Calculated properties

| Formula | Case | Method | Result |
|---|---|---|---|
| aqueous-phase [Ce(C10H12N2O8)(H2O)2] | distorted dodecahedral, singlet, ligand bound by 2 amine N and 4 carboxyl O; ligand, in any protonation state: ethylenediaminetetraacetate | ωB97M-V/SMD//B3LYP-D4 with no outer waters | HOMO level -10.110 eV; lowest virtual orbital energy εL (possibly a diffuse state) -1.743 eV; continuum solvation energy -271.9 kJ mol⁻¹; μ 1.39 D |
| aqueous-phase [WCl(OH)3(H2O)2] | distorted octahedral, triplet | ωB97M-V/SMD//B3LYP-D4 with no outer waters | HOMO level -7.602 eV; lowest virtual orbital energy εL (possibly a diffuse state) 0.578 eV; continuum solvation energy -146.6 kJ mol⁻¹; μ 10.70 D |
| aqueous-phase [CoI2(H2O)4] | octahedral, quartet | ωB97M-V/SMD//B3LYP-D4 with no outer waters | HOMO level -8.554 eV; lowest virtual orbital energy εL (possibly a diffuse state) 0.493 eV; continuum solvation energy -131.8 kJ mol⁻¹; μ 5.18 D |
| aqueous [Pd(NO3)2(H2O)2] | square planar, singlet, ligand bound by 2 O; ligand, in any protonation state: nitrate | ωB97M-V/SMD//B3LYP-D4 with no outer waters | HOMO level -10.578 eV; lowest virtual orbital energy εL (possibly a diffuse state) -0.913 eV; continuum solvation energy -74.8 kJ mol⁻¹; μ 0.05 D |
| aqueous-phase [Pb(H3SiO4)(OH)(H2O)2] | seesaw, singlet, ligand bound by 1 O, protonated at O ×3; ligand, in any protonation state: silicate | ωB97M-V/SMD//B3LYP-D4 with no outer waters | HOMO level -9.782 eV; lowest virtual orbital energy εL (possibly a diffuse state) 0.678 eV; continuum solvation energy -172.7 kJ mol⁻¹; μ 10.07 D |
| monocation [Mo(HPO4)(H2O)5]⁺ in water solution | octahedral, quartet, ligand bound by 1 phosphoryl O, protonated at phosphoryl O; ligand, in any protonation state: phosphate | ωB97M-V/SMD//B3LYP-D4 with no outer waters | HOMO level -8.766 eV; lowest virtual orbital energy εL (possibly a diffuse state) 0.423 eV; continuum solvation energy -514.3 kJ mol⁻¹; magnitude of the dipole moment with the center of mass as origin 23.37 D |
| [TeO(C3H2O4)(OH)4]²⁻ dissolved in water | octahedral, singlet, ligand bound by 1 carboxyl O; ligand, in any protonation state: malonate | ωB97M-V/SMD//B3LYP-D4 with no outer waters | HOMO level -9.704 eV; lowest virtual orbital energy εL (possibly a diffuse state) -0.193 eV; continuum solvation energy -794.0 kJ mol⁻¹; magnitude of the dipole moment with the center of mass as origin 11.91 D |
| aqueous species Rh(C3H4N2)(H2O)5³⁺ | octahedral, singlet, ligand bound by 1 ring N, protonated at ring N; ligand, in any protonation state: imidazole | ωB97M-V/SMD//B3LYP-D4 with no outer waters | HOMO level -9.703 eV; lowest virtual orbital energy εL (possibly a diffuse state) -0.674 eV; continuum solvation energy -1826.8 kJ mol⁻¹; magnitude of the dipole moment with the center of mass as origin 9.42 D |